DFT results

| compound | space group | method | bulk modulus K [GPa] |
|---|---|---|---|
| BaSnSi₃O₉ | P-6c2, #188 | DFT-LDA | 123 |